Simulation summary

formula, system, theory, remark, reaction energy for separately adsorbed reactants and products [eV]
the reaction N2O* → N2* + O* on Mo(110) precovered with 1.7 PhEt per nm², "1.75 nm² cell, PhEt: ethylbenzene", r2SCAN+rVV10//rev-vdW-DF2, not checked against measurements; it may split as it lands; the search may have missed a lower arrangement of the layer, -3.46